| Formula | Space group | Functional | Remark | Enthalpy of mixing ΔH_mix from the P-3m1 end members Ti₅Ru₇ and Ta₅Ru₇ [meV atom⁻¹] |
|---|---|---|---|---|
| Ta₄TiRu₇ | P3m1 | DFT-PBEsol | doubtful: the cell and its end members may not have kept one structure | 9.396 |